Simulation summary

## amorphous InGaZnO4 of low density (4.75 g/cm³), O atom (bonded to 2 Ga and 1 Zn; 2.91 Å from the defect) at an O vacancy (charge 0; the missing O was bonded to 1 In, 1 Ga and 1 Zn; nearest metals In at 1.7 Å, Ga at 1.7 Å, Zn at 2.4 Å, Ga at 3.0 Å and Zn at 3.7 Å)
r²SCAN results
remark: such values missed their lab check; a learned potential made the glass
C_Q(¹⁷O): 4.96 MHz
electric field gradient asymmetry parameter: 0.37